First-principles data

GaNbO4 (Pnc2), at 600 K | DFT-r2SCAN | frequency at 50% cumulative lattice thermal conductivity 83 cm^-1 | frequency at 90% cumulative lattice thermal conductivity 366 cm^-1
phase Egg (AlSiO3(OH)), at 600 K | DFT-r2SCAN | frequency at 50% cumulative lattice thermal conductivity 147 cm^-1 | frequency at 90% cumulative lattice thermal conductivity 451 cm^-1